Simulation summary

[PBEsol] Mn3FeAu2C2 (Pm, #6): energy of mixing from Mn2AuC and Fe2AuC in the R-3m structure = -7.382 meV/atom, Poisson's ratio (Hill average) = 0.316, longitudinal speed of sound in a polycrystal = 5.029 km/s, transverse speed of sound in a polycrystal = 2.606 km/s, elastic Debye temperature = 384.7 K